DFT results

- inverse Heusler Mn2CoGa (F-43m), Cr substituting for Mn (next to 4 Co and 4 Mn), 1 in 16: DFT (r2SCAN) DOS near E_F (about ±0.4 eV) 0.377 states/eV per atom, spin polarization P close to the Fermi level 18.04 %, total spin magnetic moment of the cell 63 μ_B, largest atomic spin magnetic moment 3.741 μ_B
- 3R-YCuO2, substitutional calcium on the yttrium site (Ca_Y), 1 out of 7: DFT (r2SCAN) theoretical max. energy gap near E_F 2.943 eV, theoretical ε(lowest unoccupied) − ε(highest occupied) 0.000 eV [observed: undoped YCuO2 (phase not stated): optical gap 3.5 eV]
- La5ZrZn6Sn6 (P-31m), middle pair: hybrid DFT (HSE06) (remark: doubtful: it includes the strain energy of another functional's geometry) pair interaction energy (negative = attractive) -0.297 eV
- (100)-oriented YScIn2N4 surface (I-4m2), t_film = 9.4 Å: DFT (r2SCAN) surface energy σ 0.99 J/m²
- La2GeI2 (R-3m), sheet, 2 layers: rVV10 E_vac − E_CBM 4.56 eV
- (010)-oriented Pd2NiTe2 surface (Ibam), t_film = 5.6 Å: hybrid DFT (HSE06) theoretical band gap 0.00 eV
- (110)-oriented RuIr3 surface (P4/mmm), t_film = 5.7 Å: HISS (remark: doubtful: it includes the strain energy of another functional's geometry) surface energy σ 3.82 J/m²
- Li2H4O2BrI (Pmm2), neutral iodine on the bromine site (I_Br), supercell of 40 atoms: hybrid DFT (HSE06) mean outward displacement of first-shell atoms from the defect site 0.070 Å, largest displacement of a host atom 0.144 Å
- LaB4C4 (P-6m2): MACE-MPA-0 (machine-learned potential) V/N 12.7 Å^3/atom
- Fe3Pt4Ni2 (C2/m): EAM (force field) (remark: without LO-TO splitting) highest phonon wavenumber at q = 0 (without LO–TO splitting) 251 cm^-1
- (100)-oriented La2OSe2 surface (Cmc21), t_film = 6.2 Å: DFT-PBEsol valence band maximum below the vacuum level 4.39 eV
- Pb4SnS4Se (I4mm): revTPSS theoretical band gap 0.38 eV
- (100)-oriented Sr2InAs2 surface (Cmc21), t_film = 8.6 Å: DFT (r2SCAN) (remark: doubtful: it includes the strain energy of another functional's geometry) surface energy σ 0.55 J/m²
- Pd8CuIn2 (C2/m): DFT-PBEsol K_0 173 GPa
- NbS (P-3m1), O substituting for S, 1 in 18: DFT-PBEsol DOS near E_F (about ±0.4 eV) 0.604 states/eV per atom
- eta-AuSn4 (Ccce), (001) surface, 6.5 Å film: optB88-vdW electron work function 4.16 eV
- Ba2FeNbO6 (Fm-3m): DFT (r2SCAN) (remark: not the ground state) largest atomic spin magnetic moment 4.120 μ_B
- (110)-oriented Gd2AgZn surface (P4/mmm), t_film = 7.6 Å: hybrid DFT (HSE06) electron work function 3.36 eV
- Mg2ScTi3S8 (R-3m), substitutional nitrogen on the sulfur site (N_S) (next to 1 Mg and 3 Ti), 1 out of 16: mBEEF (remark: doubtful: the average over energy may be far from the value at the Fermi level itself, and can even change the other way) DOS near E_F (about ±0.4 eV) 0.590 states/eV per atom
- Nb5Te4 (I4/m), substitutional magnesium on the niobium site (Mg_Nb) (7-fold site), 1 out of 15: vdW-DF2 (remark: doubtful: it includes the strain energy of another functional's geometry) energy of substitution -3.88 eV
- Zr2ZnN (R-3m), substitutional tin on the zirconium site (Sn_Zr), 1 out of 14: DFT-PBEsol DOS near E_F (about ±0.4 eV) 0.486 states/eV per atom
- (010)-oriented MgVO3 surface (Cmcm), t_film = 20.3 Å: DFT-PBEsol largest atomic spin magnetic moment 0.781 μ_B
- HfZrSnS6 (R3), isolated sheet, 1-layer slab: rVV10 theoretical band gap 0.71 eV
- (001)-oriented Ti2Au surface (I4/mmm), t_film = 5.6 Å: r2SCAN+rVV10 (remark: doubtful: it includes the strain energy of another functional's geometry) surface energy σ 3.14 J/m²